Computed values

* gaseous SiH(CH3)3, 10 Pa in 100 Pa N2: unimolecular rate theory on CCSD(T)//PBE0-D3(BJ) (remark: the same calculation in ωB97M-V missed its lab check on main-group rates) decadic logarithm of the overall unimolecular decomposition rate by single-step reactions, in s⁻¹, at 100 °C -30.5, decadic logarithm of the overall unimolecular decomposition rate by single-step reactions, in s⁻¹, at 200 °C -21.2, decadic logarithm of the overall unimolecular decomposition rate by single-step reactions, in s⁻¹, at 300 °C -14.9, decadic logarithm of the overall unimolecular decomposition rate by single-step reactions, in s⁻¹, at 400 °C -10.3, temperature at which the total single-step unimolecular decomposition rate constant reaches 0.01 s⁻¹ 675 °C
* Si in Fd-3m, interstitial O at the intrinsic stacking fault on (111), net charge 0 e: HSE06 on r2SCAN geometries (VASP) (remark: not checked against measurements) E_seg at the most favorable fault site, negative for attraction to the fault -0.010 eV